## MnSn3Br8 (R-3m)
r2SCAN+U+rVV10 results
conduction-band density-of-states effective mass: 1.2 m₀
300 K effective density of conduction-band states N_C: 3.3e+19 cm⁻³
gap to the next-higher conduction band in the same spin channel: 0.28 eV
hole effective mass m_h*: 2.4 m₀
DOS effective mass m*_DOS (holes): 5.3 m₀
valence-band effective DOS at room temperature: 3.1e+20 cm⁻³

## monoclinic Y₃Al₂Ge₄ (C2/m, no. 12)
DFT-r2SCAN results
elastic tensor component C44: 68.9 GPa
elastic tensor component C55: 55.4 GPa
elastic tensor component C66: 55.6 GPa
elastic tensor component C15: 11.1 GPa
elastic tensor component C25: 1.5 GPa
elastic tensor component C35: 8.2 GPa